PET-OMAD-S (machine-learned potential) gives the niobium phosphide NbP (space group #109) a Hill shear modulus of 92.67 GPa, an aggregate Young's modulus Y (VRH) of 236.8 GPa, a Γ-point frequency of the computational cell's topmost phonon branch of 383.4 cm^-1, a polycrystalline Poisson's ratio ν (Hill average) of 0.278, a polycrystalline longitudinal sound velocity of 6.752 km s⁻¹ and a polycrystalline shear wave velocity of 3.746 km s⁻¹.
LDA predicts that the Ta-Rh compound TaRh2 (space group #65) has an E_f of -0.61 eV per atom.
r²SCAN gives the titanium lead boride Ti3PbB (space group #221) a lowest q = 0 optical phonon frequency ν_opt (minus sign if imaginary) of 136.1 cm^-1.
AM05 gives the magnesium cadmium zinc telluride MgCdZnTe3 (space group #160) an E_f of -0.52 eV per atom.
rev-vdW-DF2 gives the lithium scandium nickel silicide LiScNiSi (space group #216) (+2.4% biaxial strain in the (001) plane) a lowest q = 0 optical phonon frequency ν_opt (minus sign if imaginary) of 192.7 cm^-1.
r²SCAN gives the silver lead oxide Ag2PbO2 (space group #15) (-1.2% biaxial strain in the (010) plane) (remark: without LO-TO splitting) an ω_max(Γ) of 494 cm^-1.
r²SCAN gives the Co-Cu-Pd compound Co9CuPd2 (space group #71) an average DOS within approximately ±0.4 eV of the Fermi level of 0.788 states/eV per atom, a spin polarization near the Fermi level of -69.03 %, a Γ-point frequency of the computational cell's topmost phonon branch of 255.9 cm^-1, a max. atomic spin moment ms of 2.071 μB and an alloy formation enthalpy from the I4/mmm parent compounds Co3Pd and Co3Cu of 1.375 meV per atom.
PBEsol gives W3RuCN3 (space group #187) a V/N of 10.0 Å³/atom.